Computed values

r2SCAN+rVV10 predicts that ordered CsLiTe0.5Se0.5 (P4mm) has a shortest Li–Se distance of 2.74 Å, a shortest Li–Te distance of 2.83 Å, a shortest Cs–Li distance of 3.57 Å and a shortest Cs–Te distance of 3.72 Å. r2SCAN meta-GGA predicts that F9K3Li2Rh (P-3m1) has a depth of the other spin channel's band edge below the valence band maximum of 0.33 eV and an E_CBM(opposite spin) − E_CBM of 2.29 eV. r2SCAN+rVV10 predicts that BrEuO (P4/nmm) has an absorptance averaged over the solar spectrum in the opaque limit of 87 %, a visible light transmittance of a 10 nm film of 89 %, a width of the photon-energy range with hyperbolic dispersion of 0.00 eV and a mean imaginary dielectric constant ε₂ due to interband transitions at wavelengths of 800 to 2500 nm of 2.5. r2SCAN meta-GGA gives ordered Cs1.5K0.5O3 (R-3c) a magnetic polarization J of 0.11 T and a Fermi-level spin polarization of -100 %. r2SCAN+U+rVV10 gives Cs3Cr2Br9 (P63/mmc) an average Cs Bader charge of 0.85 e, an average Cr Bader charge of 1.48 e and an average Br Bader charge of -0.61 e. r2SCAN meta-GGA gives Au3Cu3Pd2 (Immm) a volume-normalized absorption cross section of a small nanosphere in water (400–700 nm) of 22 μm²/μm³ and a volume-normalized absorption cross section of a small nanosphere in water (700–1350 nm) of 4.3 μm²/μm³. r2SCAN + spin-orbit coupling predicts that AuBr2Cs4I (P2/m) has a spin splitting of the valence band of 0.00 meV, a spin-splitting coefficient αVB of 0.00 eV Å, a spin splitting of the conduction band of 0.00 meV and a linear spin-splitting coefficient of the conduction band of 0.00 eV Å. r2SCAN meta-GGA predicts that Au2GaSn8 (C2/m) has an unscreened Drude plasma energy of 5.51 eV, a lowest bare plasma energy over all polarisations of 4.82 eV, a lowest plasmon frequency of 13.03 eV, a −Re(ε)/Im(ε) at a wavelength of 633 nm of 1.4, an absorptance averaged over the solar spectrum in the opaque limit of 20 % and a visible light transmittance of a 10 nm film of 18 %. r2SCAN+rVV10 gives Bi2InMg2 (P21/m) an Im ε_inter at ħω = 3 eV of 19 and an Im ε_inter at ħω = 5 eV of 5.7. HSE06 hybrid DFT predicts that Ge2NaO6Tm (C2/c) (remark: 4f levels left out) has a calculated Eg of 5.43 eV. r2SCAN meta-GGA predicts that LaPdAu2 (Pmmn) has a N(EF) with SOC of 0.35 per eV per atom. r2SCAN meta-GGA gives Ir2La4Ni (C2/m) a rigidity modulus of 14.6 GPa, an elastic modulus (E) of 40.1 GPa, a Poisson's ratio ν of 0.37, a D_calc of 8.42 g cm⁻³, a bulk modulus of 51.3 GPa and a universal anisotropy of 0.60. HSE06 hybrid DFT gives F2KTl (P21/m) a calculated smallest direct gap of 4.16 eV, a calculated E_gap with SO coupling of 3.83 eV and a calculated Eg^dir (with SOC) of 3.90 eV. r2SCAN meta-GGA predicts that AuPtTi2 (P4/mmm) has a magnetization M of 0.00 μ_B/atom. r2SCAN+U+rVV10 predicts that CdCl6RbTi (Cc) has a Ti local moment of 0.84 μB. r2SCAN meta-GGA predicts that Cu2MgRhSc4 (R-3m) has a rigidity modulus of 32.4 GPa, an elastic modulus (E) of 86.5 GPa, a Poisson's ratio ν of 0.33, a D_calc of 4.94 g cm⁻³, a bulk modulus of 86.9 GPa and a universal anisotropy of 0.35.